r2SCAN ΔSCF on r2SCAN+rVV10 geometries run on Ir(111) with a quarter monolayer of O adsorbed at fcc hollows in a (2×2) pattern, surface Ir atom (bonded to 9 Ir, and to C of the adsorbate; 1.1 Å below the adsorbate-free surface's top heavy atom) beside intact adsorbed CoCp(CO)2, surface concentration Γ = 0.98 nm⁻² (remark: its lab check passed, but had no case like this; partly dissociated, with a bond stretched by over 18%; at best metastable, as a reacted form is lower; a bond of the surface opens) finished: core-level Ir 4f7/2 binding energy (from the Fermi level, calibrated to one measured line) = 60.89 eV, core-level Ir 4f7/2 binding-energy shift (relative to the substrate's own line) = 0.08 eV, initial-state part of the Ir 4f7/2 shift (relative to the substrate's own line) = -0.15 eV, final-state (screening) part of the Ir 4f7/2 shift (relative to the substrate's own line) = 0.23 eV